Sc₈RuPtPd₄Zn₂ in C2/m, #12 was studied in SevenNet-l3i5 (machine-learned potential), where its Voigt–Reuss–Hill shear modulus equals 19.13 GPa, its VRH Young's modulus equals 54.09 GPa, its max. Γ phonon freq. (computed cell) equals 229.8 cm^-1, its Sc₄RuPd₂Zn–Sc₄PtPd₂Zn mixing energy (R3̄m endmembers as reference) equals -3.537 meV atom⁻¹, its polycrystalline Poisson's ratio ν (Hill average) equals 0.413 and its polycrystalline longitudinal sound velocity equals 4.325 km s⁻¹.